Simulation summary

According to r²SCAN, WNiIr (space group Imm2) has a single-crystal elastic constant C11 of 543 GPa, a single-crystal elastic constant C12 of 264 GPa, a single-crystal elastic constant C13 of 142 GPa, a single-crystal elastic constant C22 of 408 GPa, a single-crystal elastic constant C23 of 274 GPa and a single-crystal elastic constant C33 of 575 GPa.